Simulation summary

1. RuCp2 adsorbed on bare β-Si3N4(0001), coverage 0.67 per nm², intact: r2SCAN+rVV10 (remark: partly dissociated, with a bond stretched by over 18%; the surface is metastable, as it has a lower form) shortest Ru-N bond length between adsorbate and surface 2.18 Å, largest Δr(Ru–C) upon adsorption 1.686 Å